We ran r2SCAN+U+rVV10 on trigonal MnBiNaCl6 (space group P-31c) and found that its effective mass of electrons in the (001) plane is 1.1 m_0 and its electron effective mass along c is 25 m_0.
We ran r2SCAN+U on CeNi(PO4)2 (space group P-3m1) and found that its effective mass of electrons in the (001) plane is 46 m_0.
When rhombohedral InSiTe (space group R-3m) is calculated with r2SCAN+rVV10, the effective mass of electrons in the (001) plane is 0.11 m_0 and the electron effective mass along c is 7.1 m_0.
When orthorhombic BeLuCsSe3 (space group Cmcm) is calculated with r2SCAN+rVV10, the effective electron mass in the a direction is 0.24 m_0, the electron effective mass along c is 1.2 m_0 and the me*[010] is 1.4 m_0.